compound  space group  system  theory  remark  bulk modulus B [GPa]  experiment
zinc-blende GaSb  F-43m  -  LAK  -  41  bulk modulus = 56.35 GPa (cubic, 298 K)
YFeO₃ (YFO)  Pm3̄m, no. 221  -  PET-OMat-S (machine-learned potential)  -  92  -
TiMoRu2Si2  Pmc21  -  SevenNet-0 (machine-learned potential)  -  197  -
Nb  Im-3m  -  DFT-PBEsol  -  188  bulk modulus = 173.03 GPa (low-temperature limit)
Sn₂C₃Si₃  P3m1, no. 156  -  SevenNet-l3i5 (machine-learned potential)  doubtful: it relaxed to a cell whose proportions differ from the given one's by over 8%  107  -
Co2Ni3Si10  C2/m  -  PET-OMat-S (machine-learned potential)  -  149  -
BaSrHfSnO₆  P4/nmm, no. 129  -  DFT-PBEsol  -  163  -
SrMgTe4  P21/c  -  PET-OMAD-S (machine-learned potential)  -  33  -
Ga2AlSbAs2  P3m1  -  MACE-MPA-0 (machine-learned potential)  -  55  -
MoPtNi  Imm2, no. 44  -  MACE-MPA-0 (machine-learned potential)  -  282  -
Pd (palladium)  Fm3̄m, no. 225  -  AM05  -  205  bulk modulus = 180 GPa (fcc)
rock-salt CdTe  Fm-3m  -  DFT (LDA)  -  61  bulk modulus = 68.7 GPa (6-coordinate, high-pressure phase)
InGa₂B₂As₅  I4̄m2, no. 119  -  PET-MAD-S 1.6 (machine-learned potential)  -  82  -
ordered Hf₀.₅Ti₀.₅Cl₄  P2, no. 3  -  SevenNet-l3i5+D3(BJ) (machine-learned potential)  -  14  -
chalcopyrite zinc silicon diarsenide  -  on the lattice of ZnGeAs2  DFT-PBEsol  -  60  -
Fe₂PtPd  Pmmm, no. 47  -  PET-OMat-S (machine-learned potential)  -  161  -
Fe  Fm-3m  -  MACE-MPA-0 (machine-learned potential)  -  64  Fe (bcc, Im-3m): bulk modulus = 168 GPa
Zn5Se2Te3  R3m  -  PET-OMat-S (machine-learned potential)  -  46  -
ZrAgZnC₂  I4̄m2, no. 119  -  PET-OMAD-S (machine-learned potential)  -  103  -
ordered Mg₀.₈Zn₀.₂O  Immm, no. 71  -  SevenNet-l3i5+D3(BJ) (machine-learned potential)  -  156  -
ordered Cd₀.₅Hg₀.₅I₂  P4̄m2, no. 115  -  PET-OMat-S+D3(BJ) (machine-learned potential)  -  14  -
ordered Cd₀.₆Hg₀.₂Zn₀.₂Se  Cc, no. 9  -  Stillinger-Weber (force field)  -  56  -
wurtzite CdS  P63mc  -  revPBE+D3(BJ)  -  58  bulk modulus = 64.3 GPa
Ba₂ZrSnO₆  P4/mmm, no. 123  -  MACE-MPA-0 (machine-learned potential)  -  141  -